With MS-B86bl, we obtain for vacancy-ordered double perovskite Rb2SnCl6 in Fm-3m, no. 225 a ΔHf of -1.47 eV atom⁻¹. Experimentally, Rb2SnCl6 (Fm-3m) has a formation enthalpy of -1529 kJ/mol (single crystal, 298 K).
With DFT-PBEsol, we obtain for monoclinic Ga3AlP3As in Cm, no. 8 a ΔHf of -0.42 eV atom⁻¹.
With SevenNet-l3i5 (machine-learned potential), we obtain for rhombohedral HfInSe2 in R-3m, no. 166 a ΔHf of -0.95 eV atom⁻¹.
With PET-OMat-S (machine-learned potential), we obtain for tetragonal LaZr3 in P4/mmm, no. 123 a ΔHf of 0.12 eV atom⁻¹.
With r2SCAN+SOC, we obtain for Sc3Sb2Se in Immm a ΔHf of -1.37 eV atom⁻¹.
Calculations on triclinic CuInGeTe3Se in P1, no. 1 with DFT-PBEsol yield a ΔHf of -0.17 eV atom⁻¹.
With r2SCAN+rVV10, we obtain for monoclinic PtSeBr2 in P21/m, no. 11 a ΔHf of -0.47 eV atom⁻¹.
Calculations on orthorhombic ZrNiSi in Imma, no. 74 with BEEF-vdW yield a ΔHf of -0.72 eV atom⁻¹.
Calculations on monoclinic NaLiSrBr4 in Cm, no. 8 with PBEsol+D3 yield a ΔHf of -2.00 eV atom⁻¹.
With PET-OMat-S (machine-learned potential), we obtain for orthorhombic CuInSn in Ima2, no. 46 a ΔHf of 0.00 eV atom⁻¹.
Calculations on monoclinic Ir2P2TeS in P21, no. 4 with DFT (r2SCAN) yield a ΔHf of -0.64 eV atom⁻¹.
Calculations on monoclinic CdAsS2Br in C2/m, no. 12 with r2SCAN+rVV10+SOC yield a ΔHf of -0.62 eV atom⁻¹.
Calculations on tetragonal NbSiBi in P4/nmm, no. 129 with DFT-PBEsol yield a ΔHf of -0.29 eV atom⁻¹.
With r2SCAN-L, we obtain for tetragonal ZrAlC2 in P4/mmm, no. 123 a ΔHf of -0.10 eV atom⁻¹.
With SevenNet-0 (machine-learned potential), we obtain for tetragonal CdNbPd2 in P4/mmm, no. 123 a ΔHf of -0.31 eV atom⁻¹.
Calculations on tetragonal RbMgAgTe2 in I-4m2, no. 119 with DFT (r2SCAN) yield a ΔHf of -0.92 eV atom⁻¹.
With BEEF-vdW, we obtain for monoclinic ZrAuGa in C2/m, no. 12 a ΔHf of -0.49 eV atom⁻¹.
Calculations on monoclinic TaNbCTe2 in C2/m, no. 12 with r2SCAN+D3(BJ) yield a ΔHf of -0.59 eV atom⁻¹.
Calculations on cubic AgICl6 in Fm-3m, no. 225 with SevenNet-0 (machine-learned potential) yield a ΔHf of -0.28 eV atom⁻¹.
With DFT (LDA), we obtain for orthorhombic MgCd2Se3 in Cmc21, no. 36 (remark: doubtful: it includes the strain energy of another functional's geometry) a ΔHf of -0.77 eV atom⁻¹.
Calculations on CaZnAl2 in R-3m with AM05 yield a ΔHf of -0.10 eV atom⁻¹.
Calculations on monoclinic InGaAl2N3Sb in Pm, no. 6 with DFT (LDA) yield a ΔHf of -0.58 eV atom⁻¹.
With DFT (LDA), we obtain for orthorhombic RbMg3ZnPAs2 in Pmm2, no. 25 a ΔHf of -0.58 eV atom⁻¹.
Calculations on tetragonal TiNbWAl in I4/mmm, no. 139 with RPA@r2SCAN yield a ΔHf of -0.21 eV atom⁻¹.